First-principles data

Compound & Symmetry & System & Functional & Remark & Result \\
\hline
monoclinic Sn2Au5 (10-1) & C2/m & slab: large & RPBE & - & adsorption energy of O by RPBE 1.09 eV; adsorption energy of OH by RPBE 0.02 eV; adsorption energy of O less that of OH by RPBE 1.07 eV \\
hexagonal ZnYGe (10-14) & P6_3/mmc & - & RPBE & - & adsorption energy of O by RPBE -2.051 eV \\
orthorhombic NiNbAs (210) & Pnma & - & RPBE & - & adsorption energy of O by RPBE -0.776 eV; adsorption energy of OOH by RPBE 2.36 eV; adsorption energy of O less that of OOH by RPBE -3.14 eV \\
tetragonal CuZr2 (001) & I4/mmm & - & RPBE & - & adsorption energy of O by RPBE -3.27 eV \\
monoclinic Al3Fe7 (510) & C2/m & - & RPBE & - & adsorption energy of O by RPBE -0.643 eV \\
tetragonal Sn2Mn (110) & I4/mcm & - & RPBE & - & adsorption energy of O by RPBE -0.347 eV \\
Mn3FeGe2 & Ibam & (010) surface & RPBE & - & adsorption energy of O by RPBE 0.33 eV; adsorption energy of C by RPBE 2.92 eV; adsorption energy of C less that of O by RPBE 2.59 eV \\
Zr2Fe3Al & P63/mmc & (0001) surface & RPBE & - & adsorption energy of O by RPBE -1.809 eV \\
tetragonal Cu2SBr (101) & I-42d & - & RPBE & relaxed again to a c axis 9% longer than its try's & adsorption energy of O by RPBE 1.77 eV; adsorption energy of CO by RPBE -0.48 eV; adsorption energy of O less that of CO by RPBE 2.26 eV \\
cubic PtNi7 (111) & Fm-3m & - & RPBE & - & adsorption energy of O by RPBE 0.027 eV \\
monoclinic W4Nb & C2/m & - & RPBE & - & adsorption energy of O by RPBE -1.80 eV \\
Th6Mn23-type Fe23Y6 (100) & - & - & RPBE & - & adsorption energy of O by RPBE -2.682 eV \\
cubic spinel V2ZnO4 (100) & - & - & RPBE & - & adsorption energy of O by RPBE -0.75 eV \\
MgSc6S8 & Fm-3m & (100) surface & RPBE & - & adsorption energy of O by RPBE -0.51 eV; adsorption energy of CO by RPBE -0.44 eV; adsorption energy of O less that of CO by RPBE -0.07 eV \\
monoclinic InCu5Pt6 & C2/m & slab: large & RPBE & +1.17 eV and +0.81 eV on other faces & adsorption energy of O by RPBE 1.189 eV \\
tetragonal Al2Au2Th (112) & P4/nmm & - & RPBE & - & adsorption energy of O by RPBE -2.158 eV \\
tetragonal Al3Fe4Si (101) & I4/mmm & slab: large & RPBE & - & adsorption energy of O by RPBE -0.734 eV \\
cubic RhMn (110) & Pm-3m & - & RPBE & - & adsorption energy of O by RPBE -0.237 eV \\
orthorhombic Fe4Sc3Ge4 (001) & Immm & - & RPBE & - & adsorption energy of O by RPBE -2.27 eV; adsorption energy of C by RPBE 1.48 eV; adsorption energy of C less that of O by RPBE 3.75 eV \\
hexagonal Y5Ge3 (0001) & P6_3/mcm & - & RPBE & - & adsorption energy of O by RPBE -3.21 eV \\
C15b Ni4MgCa (311) & - & slab: large & RPBE & - & adsorption energy of O by RPBE -1.14 eV \\
TiWB2 & Amm2 & - & RPBE & −1.47 eV on another face & adsorption energy of O by RPBE -1.99 eV \\
hexagonal GaFe3Ge2 (20-21) & P6/mmm & slab: large & RPBE & - & adsorption energy of O by RPBE -0.093 eV \\
tetragonal Cu6Sr2As5 (107) & I4/mmm & - & RPBE & - & adsorption energy of O by RPBE 0.35 eV \\